Compound  Space group  Method  Result
Sc3RhGaAl2Ge2  Amm2  r²SCAN  elastic tensor component C44 69.6 GPa; elastic tensor component C55 98.5 GPa; elastic tensor component C66 97.7 GPa
Sr5Sn2Te2  Cmce, no. 64  r2SCAN+rVV10  energy separation between the two highest valence bands 0.00 eV
Cr2TiO8  C2/c, no. 15  r2SCAN+rVV10  electron band mass 5.60 m_0
RbBiCl4  C2/c  r2SCAN+rVV10  formation energy per atom -1.59 eV/atom
YZrP2  P4/mmm, no. 123  r²SCAN  imaginary part of the interband dielectric function at 0.5 eV 7.4; imaginary part of the interband dielectric function at 0.75 eV 4.0; imaginary part of the interband dielectric function at 1 eV 5.4; imaginary part of the interband dielectric function at 1.25 eV 6.9; imaginary part of the interband dielectric function at 1.5 eV 7.4; imaginary part of the interband dielectric function at 2 eV 7.4
NiSnF4  P-1, no. 2  r2SCAN+U  Vzz at the Sn nucleus -18.5 ×10²¹ V/m²; asymmetry parameter of the electric field gradient at Sn 0.27
Ca2Au15In2  R-3m, no. 166  r²SCAN  plasma frequency 4.43 eV; rms Fermi velocity ⟨v_F²⟩^(1/2) 6.49 ×10⁵ m/s; ρ·λ 17.5 ×10⁻¹⁶ Ω m²; minimum plasma frequency 4.03 eV; maximum plasma frequency 5.14 eV; ρλ product along the best axis 14.1 ×10⁻¹⁶ Ω m²
Ti3Pd4Zn2  C2/m, no. 12  r²SCAN  CIE L* 77; a* (CIELAB colour) 1; CIELAB yellow-blue coordinate b* 3; colour coordinate C* (CIELAB) 3